First-principles data

PET-OMAD-S (machine-learned potential) run on AgMo3 (space group P2/m) finished: energy of formation = 0.34 eV/atom
EAM (force field) run on AgPb3 (space group I4/mmm), under biaxial strain of +1.5% in the (100) plane finished: volume = 26.9 Å³/atom
DFT-LDA run on Co4Hf5Ni (space group P4/mmm), under biaxial strain of +1% in the (001) plane finished: calculated band gap = 0.00 eV
RPBE run on TaTiSiGe (space group Pmm2) (remark: doubtful: it includes the strain energy of another functional's geometry) finished: energy of formation = -0.29 eV/atom